At the HSE06 level, a neutral B-on-P antisite (site 1 of 7) in Ga4Al2BP7 (space group R3m) (56-atom cell, from the pure elements) (remark: doubtful) shows a defect formation energy of 3.27 eV. According to LDA, neutral He_i in KAgRuCl6 (space group P312, #149) (27-atom supercell, referenced to the pure elements) (remark: doubtful: it includes the strain energy of another functional's geometry) has a defect formation energy of 0.00 eV. According to r2SCAN, neutral V_S (site 2 of 4) in CdHgSSe (space group Cm, #8) (32-atom supercell, referenced to the pure elements) has a defect formation energy of 1.64 eV. According to HSE06, neutral V_In (4-fold site) in Ba2ZnIn3Ga4 (space group P-4m2, #115) (30-atom supercell, referenced to the pure elements) (remark: doubtful: it includes the strain energy of another functional's geometry) has a defect formation energy of 1.29 eV.